Compound; System; Method; Remark; Defect level (0/-1) above EV of a-InGaZn4O7 [eV]
Zn on Al's site near the interface of amorphous Al2O3 on amorphous InGaZn4O7; 0.9 Å into the amorphous Al2O3 from interface 2, at a site bonded to 5 O; HISS; "one site in one model; not converged with the cell's size; the same calculation in HSE06 missed its lab check"; 1.39